rev-vdW-DF2 gives the reaction IrO(hfac)* → IrO* + hfac* on Ir(111) (hfac: hexafluoroacetylacetonate) a Ir-O distance in the transition state (breaking bond) of 2.25 Å, a magnitude of the transition state's imaginary frequency (rigid slab) of 41 cm-1, a net Bader charge on the adsorbate in the transition state of -0.67 e and a zero-point correction to the forward barrier of -0.02 eV.